Calculated properties

| compound | symmetry | system | theory | result |
|---|---|---|---|---|
| HfTiOs2 | Fm-3m | - | phonons alone in PBEsol, at 300 K, with spin-orbit coupling | phonon-limited electrical resistivity at 300 K including spin-orbit coupling 6.55 uOhm cm; electron mean free path λ at 300 K (with SOC) 66.5 nm |
| Pb6Sn(CO3)7 | P1 | non-spin-polarized | r2SCAN meta-GGA | cell volume per atom 13 Å³/atom |
| Ge2SeSF4 | Imm2 | - | r2SCAN+D4 | calculated density 3.82 g/cm³; formation energy ΔE_cp relative to the most competing phases 65 meV per atom |
| Mg2RuGe | P63/mmc | - | r2SCAN meta-GGA | net spin moment 0.0 μB/atom |
| ThCoH5 | R32 | - | r2SCAN meta-GGA | ΔH_f -0.4 eV/atom |
| TbRe2SiC | Cmcm | - | r2SCAN meta-GGA | calculated density 12.24 g/cm³; formation energy ΔE_cp relative to the most competing phases -33 meV per atom; N(E_F) 0.43 per eV per atom |
| Li2MgF4 | Cmmm | - | r2SCAN meta-GGA | net spin moment 0.0 μB/atom |
| HfTiSeS5 | Pm | - | r2SCAN+rVV10 | effective electron mass m_n* in the direction of lowest mass 0.10 mₑ; effective electron mass m_n* in the direction of largest mass 34.45 mₑ; electron DOS mass 2.16 mₑ; CB to CB+1 separation ΔE at the CBM k-point 0.33 eV; minimum energy separation to the next conduction band for states near the CBM 0.21 eV; energy of the lowest opposite-spin conduction state above the conduction band minimum 0.00 eV |